DFT results

At the HISS level, a Si dangling bond (backed by three Si, a model of the Pb1 centre) near the interface of SiO2 on Si(001) (model 3) (1.1 Å into the Si from interface 1) (remark: one site in one model; the same calculation in HSE06 failed its lab check) shows a transition level above valence band of Si (+1/0) of 0.22 eV.
At the HISS level, an O vacancy with added H near the interface of HfO2 on Si(001) (0.3 Å into the amorphous HfO2 from interface 1, the upper (001) face of Si against HfO2) (remark: one site in one model; one charge is only metastable; the passivant doesn't stay bonded at the defect; the defect moves or rebonds away from this site; includes a wider rearrangement of the stack; the same calculation in HSE06 missed its lab check) shows a transition level above valence band of Si (+3/+2) of 1.61 eV.
According to r²SCAN, a Si dangling bond (three Si back bonds) near the interface of ZrO2/SiO2/Si(001) (0.6 Å into the Si from interface 1, the upper (001) face of Si against SiO2) (remark: one site in one model; the same calculation in HSE06 failed its lab check) has a transition level above valence band of Si (0/-1) of 0.56 eV.
At the HISS level, a Si dangling bond (backed by three Si) near the interface of Al2O3 on Si(001) (0.9 Å into the Si from interface 1, the upper (001) face of Si against Al2O3) (remark: one site in one model; the same calculation in HSE06 failed its lab check) shows a transition level above valence band of Si (+1/0) of 0.17 eV and a transition level above valence band of Si (0/-1) of 0.87 eV.
According to TASK, a Si vacancy near the interface of Si4O5N2 on Si(001) (5.0 Å into the Si from interface 2, at a site bonded to 4 Si) (remark: one site in one model; one charge is only metastable; the defect moves or rebonds away from this site; the carrier is trapped on other atoms nearby; the same calculation in HSE06 missed its lab check) has a transition level above valence band of Si (-1/-2) of 1.28 eV.
According to TASK, interstitial H near the interface of Si3N4 on Si(001) (0.5 Å into the Si from interface 1, bonded to 1 N at charge +1, bonded to 2 Si at charge -1) (remark: one site in one model; a metastable level in HSE06; the H stays a proton, with its electrons on the stack's own atoms; the same calculation in HSE06 missed its lab check) has a transition level above valence band of Si (0/-1) of 0.35 eV.
At the HISS level, an O vacancy near the interface of HfO2 on SiO2 on Si(110) (1.0 Å into the amorphous SiO2 from interface 2, the first interface of SiO2 with HfO2, at a site bonded to 2 Hf + 1 Si) (remark: one site in one model; one charge is only metastable; the same calculation in HSE06 missed its lab check) shows a transition level above valence band of Si (+1/0) of -0.12 eV.
At the TASK level, trivalent Si center back-bonded to two N atoms and one O atom near the Si(001)/Si2N2O interface (3.5 Å into the amorphous Si2N2O from interface 1) (remark: one site in one model; one charge is only metastable; the same calculation in HSE06 missed its lab check) shows a transition level above valence band of Si (+1/0) of -0.82 eV and a transition level above valence band of Si (0/-1) of 1.37 eV.
According to HSE06, a Si vacancy near the interface of pseudomorphic Si0.75Ge0.25 on Si(001) (0.7 Å into the Si from interface 1, at a site bonded to 4 Si) (remark: one site in one model; a nearby site is lower; a lower state of another sort isn't counted; this method missed its lab check) has a transition level above valence band of Si (-1/-2) of 0.79 eV and a transition level below conduction band of Si (-1/-2) of 0.33 eV.
At the TASK level, an O vacancy near the interface of Hf0.5Zr0.5O2 on SiO2 on Si(001) (0.1 Å into the amorphous Hf0.5Zr0.5O2 from interface 3, the second interface of SiO2 with Hf0.5Zr0.5O2, at a site bonded to 1 Si + 1 Zr) (remark: one site in one model; one charge is only metastable; the same calculation in HSE06 missed its lab check) shows a transition level above valence band of Si (+1/0) of -1.09 eV.